Calculations on C11H8Cl2N2OZn (#15) with r2SCAN+rVV10 yield a gap slope with pressure of -105 meV/GPa, a computed gap slope with log volume of 1.38 eV, a computed least direct gap slope with log volume of 1.38 eV and a hydrostatic bulk modulus of 13.1 GPa. Calculations on In2La (#74) with r²SCAN yield a magnetisation of 0.051 T and a spin polarisation at Fermi level of 4 %. With r²SCAN, we obtain for ZnLaSbO (#129) a hole mass (in the ab plane) of 0.25 m_e and a hole mass (along c) of 1.8 m_e. With r2SCAN shifted to the HSE06 gap + spin-orbit coupling, we obtain for BiCaFrCl6 (#149) a refractive index at long wavelengths of 1.76, an electronic permittivity of 3.09, a refractive index at 589 nm of 1.81, a birefringence at long wavelengths of 0.010, a birefringence at 589 nm of 0.012 and a Abbe number of 17. With r²SCAN, we obtain for Ge64O (#215) a field gradient Vzz (O) of 0.00 ×10²¹ V/m². Calculations on Ir2Fe3 (#12) with r²SCAN yield an elastic constant (C11) of 387 GPa, an elastic constant (C12) of 184 GPa, an elastic constant (C13) of 118 GPa, an elastic constant (C22) of 316 GPa, an elastic constant (C23) of 177 GPa and an elastic constant (C33) of 347 GPa. Calculations on CoZnSr3O6 (#2) with r2SCAN+U yield a hole mass (at 7° from [110]) of 1.6 m_e, a hole mass (at 23° from c) of 6.8 m_e and a hole mass (at 21° from [1−1−1]) of 11 m_e. Calculations on Sr6Te4O12Br4 (#12) with r²SCAN yield an electrons per atom (filled shells, Te 5s) of 1.3, a band centre from the valence band top (filled shells, Te 5s) of -8.09 eV, an electrons per atom (filled shells, Te 5p) of 2.0, a band centre from the valence band top (filled shells, Te 5p) of -3.93 eV, an electrons per atom (filled shells, Br 4p) of 5.7 and a band centre from the valence band top (filled shells, Br 4p) of -1.36 eV. With r²SCAN, we obtain for Rh4NiLa2P3 (#115) a mean Bader charge (La) of 1.59 e, a mean Bader charge (Ni) of 0.02 e, a mean Bader charge (Rh) of -0.43 e and a mean Bader charge (P) of -0.50 e. With r2SCAN+rVV10, we obtain for antimony-121 Mössbauer spectra of IrMnSb6 (#12) a mean isomer shift against InSb of -0.61 mm/s. Calculations on SbTeAt (#156) with r2SCAN+rVV10 shifted to the HSE06 gap yield a refractive index at long wavelengths of 4.10, an electronic permittivity of 16.8, a refractive index at 589 nm of 5.20, a birefringence at long wavelengths of 0.315, a birefringence at 589 nm of 0.247 and an onset of direct absorption at 1 per μm of 1.04 eV. With r2SCAN+U, we obtain for IrNiNa2O4 (#10) a volume of 10.7 Å³ per atom. With r2SCAN + spin-orbit coupling, we obtain for TiIn2O5 (#62) a valence spin splitting of 0.00 meV, a valence spin splitting coefficient α of 0.00 eV Å, a conduction spin splitting of 0.00 meV and a conduction spin splitting coefficient α of 0.00 eV Å. Calculations on CuCo2MnN (#123) with r²SCAN yield a permittivity at 633 nm (ε1) of 2.3 and a permittivity at 633 nm (ε2) of 18. With r²SCAN, we obtain for Co4YSb2 (#136) a plasma frequency of 2.46 eV, a rms Fermi velocity of 2.84 ×10⁵ m/s, a resistivity times mean free path of 30.3 ×10⁻¹⁶ Ω m², a lowest plasma frequency of 1.73 eV, a highest plasma frequency of 3.50 eV and a resistivity times mean free path along best axis of 15.6 ×10⁻¹⁶ Ω m². Calculations on Cs3Tm3NpS8 (R-3m) with r2SCAN+rVV10 yield a nearest neighbours (Np–S) of 2.71 Å, a nearest neighbours (Tm–S) of 2.71 Å and a nearest neighbours (Cs–S) of 3.47 Å. With r²SCAN, we obtain for Mn6Cr5V (#65) a field gradient Vzz (V) of -0.25 ×10²¹ V/m², a field gradient's asymmetry (V) of 0.56, a quadrupole coupling size (V) of 0.317 MHz and a highest NQR line (V) of 0.066 MHz. Calculations on Y3Pt12Ga (P4/mmm) with r²SCAN yield an electrons per atom (filled shells, Y 4d) of 2.2, a band centre from the Fermi level (filled shells, Y 4d) of -3.37 eV, an electrons per atom (filled shells, Pt 5d) of 9.0, a band centre from the Fermi level (filled shells, Pt 5d) of -3.12 eV, an electrons per atom (filled shells, Ga 4s) of 1.3 and a band centre from the Fermi level (filled shells, Ga 4s) of -6.81 eV. With r2SCAN+rVV10, we obtain for Gd3SiI3 (#214) an electrons per atom (filled shells, I 5p) of 5.2 and a band centre from the Fermi level (filled shells, I 5p) of -5.01 eV. Calculations on PtYGe (#187) with r²SCAN yield a permittivity at 633 nm (ε1) of -0.70 and a permittivity at 633 nm (ε2) of 18. Calculations on CaBa3Ge2O8 (#164) with r²SCAN yield a bulk modulus of 84 GPa. With r2SCAN+rVV10, we obtain for C12H16MoO7P (#2) a mean electron mass of 40.00 electron masses. With r2SCAN + spin-orbit coupling, we obtain for Pb2RaBrF5 (#129) a r2SCAN gap with the coupling of 3.37 eV. Calculations on Sn4Cu4Zr3 (#121) with r²SCAN yield a states at the Fermi level of 0.028 per eV per atom. Calculations on AlCuIBr3 (#1) with r2SCAN+rVV10 yield a mean electron mass of 0.36 electron masses. Calculations on Sn2PdY (#129) with r²SCAN yield an energy of formation of -0.70 eV per atom. With HSE06, we obtain for CuTlRbCl4 (#11) a computed band gap of 2.14 eV. With r2SCAN+rVV10, we obtain for C24H12Cl4O8S8 (C2/m) an energy of formation of -0.18 eV per atom. With r2SCAN+U, we obtain for RuMnCaSrO6 (#4) a states at the Fermi level per eV per atom of its element (Sr 4d) of 0.005, a states at the Fermi level per eV per atom of its element (Ca 3d) of 0.005, a states at the Fermi level per eV per atom of its element (Mn 3d) of 0.34, a states at the Fermi level per eV per atom of its element (Ru 4d) of 0.17 and a states at the Fermi level per eV per atom of its element (O 2p) of 0.062. Calculations on KTi6S8 (P-3) with r²SCAN yield a wavelength (dip in reflectance) of 520 nm and a reflectance (dip in reflectance) of 31 %. With r2SCAN+rVV10, we obtain for ZrSe2 (P-6m2) a nearest neighbours (Zr–Se) of 2.68 Å. Calculations on CaYMg2 (P4/mmm) with r²SCAN yield a wavelength (dip in reflectance) of 600 nm and a reflectance (dip in reflectance) of 49 %.